Simulation summary

With HSE, we obtain for Cd4S2SeTe in P3m1, #156 a calculated energy band gap of 0.79 eV.
Calculations on a 2D slab of BiSbSeTe2 (uniaxial Δa/a0 = +3% at fixed transverse dimensions, with a the shortest lattice vector) with GGA-PBEsol yield a strain energy of 5.393 meV per atom and a σ2D (uniaxial, tensile positive) of 1.843 N/m.
With GGA-PBE, we obtain for Sn3Bi2 in Pn-3m, #224 (remark: doubtful) a density of electronic states g(E) within roughly 0.2 eV on either side of the Fermi level of 0.358 states/eV per atom.
Calculations on Ba2OS in R-3m, #166 (biaxially strained by +2% in the (0001) plane, cell otherwise fixed) with GGA-PBEsol yield a lowest Γ-point phonon frequency excluding acoustic modes (imaginary reported as negative) of 60.68 cm⁻¹, an average ε∞ of 4.824, a directionally averaged long-wavelength refractive index of 2.196 and a birefringence Δn (ne − no) of 0.002.